Simulation summary

isolated neutral Re–Ir atom pair, pair energy minus the sum of the isolated-atom energies, lowest state found
functional: scalar-relativistic LDA
remark: not checked against measurements
energy relative to the separated atoms at R = 1 Å: 288.7 eV

isolated neutral Lu–Pb atom pair, pair energy minus the sum of the isolated-atom energies, lowest state found
functional: scalar-relativistic ωB97M-V
remark: not checked against measurements; lacks spin-orbit coupling, which matters here
energy relative to the separated atoms at R = 2 Å: 5.009 eV
energy relative to the separated atoms at R = 2.2 Å: 1.207 eV
energy relative to the separated atoms at R = 2.4 Å: -0.587 eV
energy relative to the separated atoms at R = 2.6 Å: -1.510 eV